First-principles data

[r²SCAN] yttrium phosphate in Pnma: G-modulus = 24 GPa, E = 58 GPa